DFT results

Task: estimate the VASP (PBEsol, Makov-Payne) result for HfO2:Sn with a 3-fold VO beside the dopant (Δμ(O) = −4 eV).
Answer: depth of the first electron 1.80 eV, optical depth of the first electron 3.15 eV, correlation energy U -0.512 eV and binding energy 0.393 eV